DFT results

compound; symmetry; case; theory; remark; result
Mg2EuAs2; P-3m1; -1.5% biaxial strain in the (0001) plane; LDA; -; "electronic density of states near the Fermi level (within about 0.2 eV) 0.920 states/eV per atom; spin polarisation near the Fermi level 97.88 %; maximum local spin moment 6.737 μ_B"
Rb2KTlCl4; P2/m; -; LDA; without LO-TO splitting; highest-frequency Γ mode without LO–TO splitting 163 cm-1
CdZnSSe; No. 187; -; HSE06; without LO-TO splitting; highest-frequency Γ mode without LO–TO splitting 266 cm-1
Ba3La3YO9; No. 146; -; r2SCAN; -; low-frequency dielectric constant 27.0
Cu2MgSiSeTe3; No. 8; -; r2SCAN; -; mean distance between the magnesium site and the 4 closest atoms 2.757 angstrom
cadmium germanium nitride (CdGeN2); No. 119; -; r2SCAN; -; ΔE_f 0.77 eV atom⁻¹
Mo4W5; No. 164; -; HISS+SOC; -; volume per atom 15.6 Å³ per atom
Ga4AlP2As3; R3m; -; HSE06; -; "a-axis length 3.957 angstrom; c 48.48 angstrom; density 4.492 g/cm3; mean nearest-neighbor separation 2.404 angstrom; shortest center-to-vertex distance in the P coordination polyhedron 2.368 angstrom; longest P bond length in the first coordination shell 2.404 angstrom"
MgAlNS; P4/mmm; -; r2SCANh; -; computed minimum direct energy gap 1.324 eV
Pd2AuSn2; P3m1; -; PET-OMat-S (machine-learned potential); -; ΔE_f -0.39 eV atom⁻¹
Cu3AuI4; P-43m; -; PBEsol; -; "polycrystalline P-wave velocity 3.113 km s⁻¹; transverse sound velocity v_t of the polycrystalline aggregate 1.380 km s⁻¹; Debye temperature from elastic constants 153.2 K"
GaAlPSb; No. 115; under 3 GPa; HSE06; -; computed minimum direct energy gap 1.056 eV
titanium orthosilicate (TiSiO4); No. 13; -; rVV10; -; m_e* 1.62 m₀
SrAuIn2Ge; No. 107; +0.5% strain applied along the [110] axis; r2SCAN; -; lowest Γ-point phonon frequency excluding acoustic modes (imaginary reported as negative) 51.85 cm-1
In3Ga2P5; No. 160; -; PBEsol; -; "C13 39.85 GPa; C33 143.8 GPa; C44 33.45 GPa; Poisson's ratio (Hill) 0.276; Vickers hardness (empirical model) 5.702 GPa; polycrystalline P-wave velocity 5.176 km s⁻¹"
CsRbMg2Bi2; P4mm; -; PBEsol; -; m_e* 0.07 m₀